At the LAK on r2SCAN geometries level, an O atom (bonded to 1 Ga and 3 Zn; 3.46 Å from the defect) at an O vacancy holding one H (charge -1; as H on metal; the missing O was bonded to 1 Ga and 3 Zn; nearest metals Zn at 1.7 Å, Ga at 1.7 Å, Zn at 1.8 Å, Zn at 2.1 Å and Zn at 3.7 Å) in amorphous gallium zinc oxide with an atomic Ga:Zn ratio of 1:1 (remark: such values missed their lab check; a learned potential made the glass; it may ionize in a larger cell; metals trap two of the electrons) shows a quadrupole coupling C_Q of ¹⁷O of -1.71 MHz.